First-principles data

## Ba6HgIn3Zn2 in Immm
SCAN+rVV10 results
remark: doubtful: it includes the strain energy of another functional's geometry
ΔE_mix vs. Fm-3m Ba2ZnIn and Fm-3m Ba2HgIn: 0.018 meV/atom